First-principles data

Q: What does HSE give for In4AsP3S4 (Cm) (remark: doubtful: it includes the strain energy of another functional's geometry)?
A: The mixing enthalpy with respect to P21/m InAsS and P21/m InPS is -3.074 meV atom⁻¹.